Calculated properties

formula	space group	system	method	result
triclinic V13S27	P-1, No. 2	-	DFT (r2SCAN)	volume 19.3 Å^3/atom
orthorhombic Li10Ca4CdSi5S20	I222, No. 23	-	r2SCAN+rVV10	theoretical density 2.46 g/cm3; crystal binding energy relative to isolated atoms 4.23 eV atom⁻¹
tetragonal LiBiS2	I41/amd, No. 141	-	r2SCAN+rVV10	volume 21.3 Å^3/atom
hexagonal Zr4SnB2N2	P63mc, No. 186	(0001)-oriented surface	DFT (PBEsol)	E_surf 1.96 J/m²